Simulation summary

crystal	symmetry	theory	remark	result
SnSi2O6	C2	DFT (LDA)	doubtful: it includes the strain energy of another functional's geometry	enthalpy of mixing ΔH$_{mix}$ from the P3221 end members SiO$_{2}$ and SnO$_{2}$ 11.67 meV per atom
Co$_{7}$Al	Fm$\bar{3}$m, #225	DFT (LDA)	-	calculated electronic band gap 0.00 eV